Calculated properties

Q: What does HSE06 give for TaV3 [Fm-3m]?
A: The calculated bandgap is 0.00 eV.

Task: estimate the HSE06+D3(BJ) result for BiAsSe3 [R3m] (at 1 GPa).
Answer: calculated bandgap 0.48 eV